DFT results

Calculations on Au2AlBSe4 (I-4) with PBEsol (remark: without LO-TO splitting) yield an ω_max(Γ) of 529 cm-1.
Calculations on Cs5CuAs2 (R-3m, #166) with r2SCAN yield a CBM effective mass of 0.44 m₀.
With PBEsol, we obtain for Pt2As (Immm, #71) (at the lattice parameters of Ni2As) a mean nearest-neighbour distance of 2.334 Å and an average Pt-site bond length (9 nearest neighbors) of 2.474 Å.
With EAM (force field), we obtain for Ta5Pt (Cmmm, #65) (remark: without LO-TO splitting) an ω_max(Γ) of 159 cm-1.
With EAM (force field), we obtain for TaMo7 (P4/mmm) (remark: without LO-TO splitting) an ω_max(Γ) of 278 cm-1.
Calculations on cupric oxide (P42/mmc, #131) with HSE06 yield a D(E) averaged from about 0.2 eV below to about 0.2 eV above E_F of 0.377 states/eV per atom and a mean Fermi velocity ⟨v_F⟩ of 3.990 10⁵ m/s.
With LDA, we obtain for ZrGe (Cmcm) (+1.5% biaxial strain in the (001) plane) a D(E) averaged from about 0.2 eV below to about 0.2 eV above E_F of 0.326 states/eV per atom, a mean Fermi velocity ⟨v_F⟩ of 4.430 10⁵ m/s, a strain energy per atom of 5.966 meV atom⁻¹ and an average in-plane stress (tensile positive) of 3.565 GPa.
Calculations on AuBr3 (R-3m) with HSE06 (remark: without LO-TO splitting) yield an ω_max(Γ) of 182 cm-1.